First-principles data

Within HSE06, the Al_{Si}-Co_{i} complex in diamond cubic silicon (charge 0, spin 1, about C3v symmetry, nucleus: Si with 3 Si at 2.35 Å, 1 Al at 2.47 Å and 1 Co at 2.70 Å, 2.7 Å from the atom with the most spin, mean of 3 alike) (remark: the isotropic part lacks core polarization) is found to have a principal ²⁹Si hyperfine value (smallest in size) of -14.3 MHz, a principal ²⁹Si hyperfine value (middle in size) of -14.5 MHz and a principal ²⁹Si hyperfine value (largest in size) of -16.5 MHz.